r²SCAN run on MnMoNbZr₃Ge₃ (Immm, no. 71) finished: shear modulus = 72 GPa, Young's modulus = 184 GPa
r²SCAN run on Ba₂CaB₂O₆ (C2/m, no. 12) finished: shear modulus = 38 GPa
r²SCAN+rVV10 run on 1T-HfSe₂ (P3̄m1, no. 164) finished: shear modulus = 25 GPa, Young's modulus = 61 GPa
PBEsol run on CuPt₁₄Ge (R3m, no. 160) finished: shear modulus = 63 GPa, Young's modulus = 175 GPa
r²SCAN+rVV10 run on Al₃SbTe₃ (C222₁, no. 20) finished: shear modulus = 22 GPa, Young's modulus = 55 GPa
r²SCAN+rVV10 run on HfSb₂S₅ (R3̄m, no. 166) finished: shear modulus = 22 GPa, Young's modulus = 55 GPa
PBEsol run on Hf₃UC₄ (P4/nmm, no. 129) finished: shear modulus = 121 GPa, Young's modulus = 308 GPa
r²SCAN run on ZnCo₃B₂ (P6/mmm, no. 191) finished: shear modulus = 107 GPa, Young's modulus = 277 GPa
r²SCAN+U+rVV10 run on CuGeO₃ (Pmmn, no. 59) finished: shear modulus = 33 GPa, Young's modulus = 86 GPa
r²SCAN run on Ba8Ru7O24 (P-3m1) finished: shear modulus = 52 GPa, Young's modulus = 134 GPa
r²SCAN run on Ru₃W (P6̄m2, no. 187) finished: shear modulus = 144 GPa, Young's modulus = 377 GPa
r²SCAN run on 6H-Ir₂CeBa₃O₉ finished: shear modulus = 51 GPa, Young's modulus = 136 GPa
r²SCAN run on double perovskite NbLuBa₂O₆ finished: shear modulus = 94 GPa, Young's modulus = 234 GPa
r²SCAN run on CaBaCs₂H₆ (Fm3̄m, no. 225) finished: shear modulus = 14 GPa, Young's modulus = 33 GPa
r²SCAN run on Al₂RuCa (Cmcm, no. 63) finished: shear modulus = 30 GPa, Young's modulus = 77 GPa
r²SCAN run on CsLuAu2Sb2 (P63/mmc) finished: shear modulus = 21 GPa, Young's modulus = 54 GPa
r²SCAN run on Co₄YB (P6/mmm, no. 191) finished: shear modulus = 77 GPa, Young's modulus = 200 GPa
r²SCAN run on Ru₄HfGe₂ (P4₂/mnm, no. 136) finished: shear modulus = 69.2 GPa, Young's modulus = 189 GPa
r²SCAN+rVV10 run on SnIn₂Mg₃Te₈ (P4̄, no. 81) finished: shear modulus = 13 GPa, Young's modulus = 33 GPa
r²SCAN run on InPd₆Hf₃ (P4/mmm, no. 123) finished: shear modulus = 49 GPa, Young's modulus = 134 GPa
r²SCAN+rVV10 run on PdBa₂H₄ (P2₁/m, no. 11) finished: shear modulus = 15 GPa, Young's modulus = 39 GPa
PBEsol run on BaYS2 (R-3m) finished: shear modulus = 42 GPa, Young's modulus = 106 GPa
r²SCAN run on LuCaSi₂ (Pmma, no. 51) finished: shear modulus = 56 GPa, Young's modulus = 133 GPa
r²SCAN run on Mg₂LaP₂ (P3̄m1, no. 164) finished: shear modulus = 49 GPa, Young's modulus = 120 GPa